Computed values

Within r2SCAN, the Cr-Au-Zn compound CrAu<sub>6</sub>Zn<sub>2</sub> [No. 2] is found to have a magnetic moment of 0.00 μB per atom. tetragonal Hf2Ru5ZnB2 [P4/mbm] was studied in r2SCAN, where its states at the Fermi level per eV per atom of its element (Hf 5d) equals 0.41, its states at the Fermi level per eV per atom of its element (Ru 4d) equals 1.03, its states at the Fermi level per eV per atom of its element (Zn 3d) equals 0.067 and its states at the Fermi level per eV per atom of its element (B 2p) equals 0.11. KCaTbBr6 [P-31c] was studied in r2SCAN+rVV10 (remark: 4f levels left out), where its energy above hull equals 16 meV/atom and its density equals 3.74 g/cm³. the Sc-In-Al compound Sc<sub>2</sub>InAl [No. 139] was studied in r2SCAN, where its interband ε2 (0.5 eV) equals 41, its interband ε2 (0.75 eV) equals 28, its interband ε2 (1 eV) equals 25, its interband ε2 (1.25 eV) equals 16, its interband ε2 (1.5 eV) equals 16 and its interband ε2 (2 eV) equals 17.